Computed values

- zinc-blende CdS (F-43m), -1.5% biaxial strain in the (110) plane: PBEsol (remark: doubtful) static dielectric constant 9.7; vs experimental value: unstrained CdS (P63mc): static permittivity 9.53 (single crystal, SAW substrate)
- rhombohedral MgCd3Hg3Te7 (R3m): PET-OMat-S (machine-learned potential) shear modulus (Hill average) 13.21 GPa, Young's modulus (Hill average) 34.99 GPa, elastic constant C11 55.11 GPa, elastic constant C12 24.83 GPa, elastic constant C13 20.38 GPa, elastic constant C33 58.17 GPa
- rhombohedral Mn2HfTiO6 (R3): LDA (remark: doubtful) electron effective mass 1.37 electron masses
- orthorhombic MgPbO2 (Amm2): LDA theoretical band gap 0.66 eV